Calculated properties

compound	space group	system	functional	remark	result
non-crystalline In–Ga–Zn oxide with [In]:[Ga]:[Zn] = 1:4:1	-	Ga atom (bonded to 4 O; to 5 O without the defect; 3.56 Å from the defect) at an O vacancy holding one H (charge -1; as H on metal; the missing O was bonded to 2 Ga and 1 Zn; nearest metals Ga at 1.3 Å, Ga at 1.7 Å, Zn at 2.1 Å, Ga at 3.0 Å and Ga at 3.5 Å)	DFT-r2SCAN	not checked against measurements; a learned potential made the glass; metals trap two of the electrons, and in HSE06 such forms are almost never as stable as charge +1; without the cell's charged background, about 0.2 eV higher per unit of positive charge; with the core hole its sign may differ	Ga 1s XPS binding energy shift (initial-state approximation) referenced to the mean of all Ga sites in the defect-free film 0.32 eV; initial-state Ga 1s core-level binding energy shift relative to the same atom in the defect-free structure -0.20 eV
non-crystalline In–Ga–Zn oxide with [In]:[Ga]:[Zn] = 4:1:1	-	Zn atom (bonded to 4 O; 3.85 Å from the defect) at interstitial H (charge -1; as H on metal; nearest metals In at 1.8 Å, Zn at 2.0 Å, In at 2.6 Å, Ga at 3.0 Å and Ga at 3.2 Å)	LAK on r2SCAN geometries	such values missed their lab check; a learned potential made the glass; usually not the lowest form at this charge	⁶⁷Zn C_Q 24.0 MHz
anatase titanium dioxide	#141	Y_Ti, charge 0, spin 1/2, about C2v symmetry, nucleus: O with 2 Ti at 2.14 Å and 1 Y at 2.33 Å, with the most spin	DD-PBE0 on HSE06 geometries	a lower, rearranged state exists	a_iso(¹⁷O) -41.2 MHz; anisotropic part b of the ¹⁷O hyperfine interaction (A∥ = a_iso + 2b) -127 MHz; e²qQ/h for ¹⁷O -14.1 MHz; Voronoi spin population of the atom 0.864 electrons
amorphous In-Zn-O with In:Zn = 1:2	-	24 In atoms, sample 5, generated by quenching, no defect introduced	DFT-r2SCAN	such values missed their lab check, which had only other elements; a learned potential made the glass	absolute indium-115 quadrupolar coupling C_Q averaged over all indium atoms 188 MHz; site-averaged magnitude of the ¹¹⁵In NMR quadrupolar coupling C_Q (3 sites with 4 O in the first coordination shell) 207 MHz; site-averaged magnitude of the ¹¹⁵In NMR quadrupolar coupling C_Q (7 sites with 5 O in the first coordination shell) 228 MHz; site-averaged magnitude of the ¹¹⁵In NMR quadrupolar coupling C_Q (14 sites with 6 O in the first coordination shell) 163 MHz
Ti solute atom at the Σ9 (114) symmetric tilt grain boundary about the [11̄0] axis in body-centred cubic W	-	substitutional at the most compressed W site, one solute per 0.85 nm²	DFT-r2SCAN	this method missed its lab check	E_seg vs. substitutional solute in bulk W (E_seg < 0: segregation favored) 0.45 eV
alpha-Al2O3	R-3c	Zn on Al's site next to interstitial H, net spin 0 μB at charge 0 and 1 μB at charge -1, in a metastable form at charge -1	HISS	one charge is never the lowest (negative U); one vibration describes it poorly; from an extrapolated curve; such values missed their lab check	S (q = -1, from the q = 0 geometry) 76
amorphous form of Ga₂O₃	-	O atom (neighbours Ga at 1.88 Å (which has 5 O), Ga at 1.91 Å (6 O), Ga at 1.93 Å (4 O), Ga at 2.32 Å (5 O); 2.46 Å from the defect) at interstitial H (charge -1; as H on metal; nearest metals Ga at 1.6 Å, Ga at 2.8 Å, Ga at 2.9 Å, Ga at 3.0 Å and Ga at 3.2 Å)	DFT-r2SCAN	not checked against measurements; a learned potential made the glass; usually not the lowest form at this charge; without the cell's charged background, about 0.2 eV higher per unit of positive charge; with the core hole its sign may differ	O 1s XPS binding energy shift (initial-state approximation) referenced to the mean of all O sites in the defect-free film 0.11 eV; initial-state O 1s core-level binding energy shift relative to the same atom in the defect-free structure -0.70 eV
antiparallel bilayer of CdI₂-type CaCl₂ sliding from AbC AcB to AbC BaC stacking	-	sites labeled bottom to top, uppercase for anions and lowercase for cations	r2SCAN+rVV10	not checked against measurements	shift in the vacuum electrostatic potential step, Δ(V_above − V_below) 140.8 mV; half the magnitude of the change in 2D out-of-plane polarization on switching 0.623 pC/m; interlayer binding energy per unit area 9.57 meV/Å^2; barrier to relative in-plane translation of the layers 16.90 meV per unit cell; energy barrier per unit area for interlayer sliding 1.176 meV/Å^2; critical shear stress for interlayer sliding 258 MPa
bare (111)-oriented aluminum surface	-	adsorbed product of the step SiH2Cl* → SiH2* + Cl* (earlier: SiH2Cl2 dissociates at its bond to Cl), coverage 0.91 × 10¹⁴ cm⁻²	r2SCAN on r2SCAN+rVV10 geometries	the product may have lower forms	surface work function in the presence of the adsorbate 4.81 eV
amorphous In-Ga-O with In:Ga = 1:1	-	Ga atom (bonded to 4 O; 3.90 Å from the defect) at an O vacancy (charge +2; the missing O was bonded to 3 In and 1 Ga; nearest metals In at 2.0 Å, In at 2.1 Å, Ga at 2.3 Å, In at 2.5 Å and Ga at 3.3 Å)	LAK on r2SCAN geometries	such values missed their lab check; a learned potential made the glass	NQCC C_Q for Ga-71 23.0 MHz
Fe3 cluster on freestanding monolayer MoS₂ with one in 16 top S atoms missing	-	prior to any reaction with the substrate	rev-vdW-DF2	the same calculation in r2SCAN+rVV10 missed its lab check; rests on an intact structure that is metastable against reacting with the surface	energy difference between heaped or upright and flat-lying structures (former minus latter) 0.64 eV
bare (111)-oriented copper surface	-	C atom (bonded to H and 2 C) of intact adsorbed 2,2,6,6-tetramethyl-3,5-heptanedione (enol), coverage 0.67 × 10¹⁴ cm⁻²	r2SCAN ΔSCF on r2SCAN+rVV10 geometries	not checked against measurements	core-level C 1s binding-energy shift (relative to C bonded to H and 2 C in gaseous Hthd, after adding the adsorbate-free surface's work function) -0.54 eV; initial-state part of the C 1s shift (relative to C bonded to H and 2 C in gaseous Hthd, after adding the adsorbate-free surface's work function) 1.26 eV; final-state (screening) part of the C 1s shift (relative to C bonded to H and 2 C in gaseous Hthd, after adding the adsorbate-free surface's work function) -1.80 eV
non-crystalline In–Ga–Zn oxide with [In]:[Ga]:[Zn] = 2:1:2	-	O atom (bonded to 1 In, 1 Ga and 2 Zn at 1.80 to 2.23 Å), sample 6, generated by quenching, no defect introduced	HSE06 on r2SCAN geometries	such values missed their lab check; a learned potential made the glass	¹⁷O quadrupole coupling constant (C_Q) -2.79 MHz
gaseous Al(nPr)Cl	-	name: chloro(propyl)aluminium	G0W0@ωB97X-D3(BJ)//ωB97X-D3(BJ)	not checked against measurements	EB of occupied level 13 (numbered from the HOMO, degenerate levels grouped) 19.6 eV; EB of occupied level 14 (numbered from the HOMO, degenerate levels grouped) 22.2 eV; EB of occupied level 15 (numbered from the HOMO, degenerate levels grouped) 24.7 eV; EB of occupied level 16 (numbered from the HOMO, degenerate levels grouped) 24.8 eV
clean (110)-oriented molybdenum surface	-	one impact of a neutral 50 eV Ar atom, incidence angle 75° from the surface normal, impact parameters 1.83 and 1.43 Å to two top-layer Mo atoms, slab at 0 K	r2SCAN molecular dynamics	not checked against measurements; one trajectory, not a mean	N_broken (slab bonds, final) 0.00
surface reaction Al(CH₃)₃Cl_ads → Al(CH₃)₂Cl_ads + CH₃_ads over Ru(0001)	-	-	harmonic transition-state theory on optB88-vdW//rev-vdW-DF2	the same calculation in rev-vdW-DF2 missed its lab check on barriers	log10 of the reverse reaction rate per site in s⁻¹ at unit coverages and 300 °C 12.1
hexagonal gallium nitride	#186	Be interstitial at a threading edge dislocation, Burgers vector 1/3⟨11-20⟩, line along [0001], glide plane (1-100), core structure: 8 ring, one defect per 10.4 Å of line	HSE06 on r2SCAN geometries	not checked against measurements	lowest-formation-energy charge state in the dislocation core, EF at midgap 0.00 e; thermodynamically stable defect charge state in bulk, midgap Fermi level 2 e; charge transition level ε(+2/0) at the dislocation core, relative to the bulk VBM 1.17 eV; charge transition level ε(0/-1) at the dislocation core, relative to the bulk VBM 2.16 eV; charge transition level ε(-1/-2) at the dislocation core, relative to the bulk VBM 2.31 eV
in-plane migration of the substitutional Ni plus Ru-site vacancy pair along the Σ3 (111)[11̄0] symmetric tilt boundary of RuAl with the CsCl structure	-	-	RPBE	not checked against measurements	segregation energy of the defect from the RuAl lattice interior (negative = trapped at the boundary) -0.76 eV
amorphous Ga-Zn-O with Ga:Zn = 1:1	-	Zn atom (bonded to 4 O; 3.33 Å from the defect) at an O vacancy holding one H (charge -1; as H on metal; the missing O was bonded to 1 Ga and 3 Zn; nearest metals Zn at 1.7 Å, Ga at 1.7 Å, Zn at 1.8 Å, Zn at 2.1 Å and Zn at 3.7 Å)	DFT-r2SCAN	not checked against measurements; a learned potential made the glass; it may ionize in a larger cell; metals trap two of the electrons; without the cell's charged background, about 0.2 eV higher per unit of positive charge; with the core hole its sign may differ	Zn 1s XPS binding energy shift (initial-state approximation) referenced to the mean of all Zn sites in the defect-free film -0.05 eV; initial-state Zn 1s core-level binding energy shift relative to the same atom in the defect-free structure -0.12 eV
rhombohedral LAO	#167	V_La, net magnetization 4 μB (q = +1), 3 μB (q = 0)	DD-r2SCAN	the spin is unsure; such values missed their lab check	Eem^vert (e⁻ capture, initial q = +1) 4.33 eV; vertical absorption energy for exciting a valence band electron to the defect at charge +1 1.92 eV
AlCl₂F* → AlClF* + Cl* on the Al-terminated D0₂₃ ZrAl₃(110) surface	-	-	rev-vdW-DF2	this method missed its lab check	energy barrier for the surface reaction from the adsorbed initial state 0.21 eV; apparent activation barrier, referenced to the gas-phase reactant -2.10 eV
Si₀.₇₅Ge₀.₂₅(001)-2×1 (clean)	-	band of the scissor of PH2 bonded to Si (one mode per cell) at the reacting site after the step PH3(g) → PH2* + H* (at the two atoms of one dimer (bare Si and bare Si)), supercell cross-section 2.4 nm²	DFT-PBEsol	the product may have lower forms	band position (harmonic approximation) 1024 cm-1
O interstitial near the interface of SiO₂ on the (0001) and (000-1) faces of 4H-SiC, model 3	-	0.3 Å into the 4H-SiC from interface 1, the Si face, (0001), of 4H-SiC against SiO2, bonded to 2 Si at charge 0, bonded to 2 Si at charge -2	TASK	one site in one model; a metastable level in HSE06; the defect moves or rebonds away from this site; its depth differs with its charge; the same calculation in HSE06 missed its lab check	(0/-1) charge transition level above the VBM of 4H-SiC 0.84 eV
hexagonal germania	-	(F_O + Si_Ge) complex, charge 0, spin 1/2, about C1 symmetry, nucleus: Si with 1 F at 1.60 Å and 3 O at 1.60 to 1.62 Å, part of the defect, 3.58 Å from the atom with the most spin	PBEsol on HSE06 geometries	this charge is never the stable one	Voronoi spin population of the atom 0.002 electrons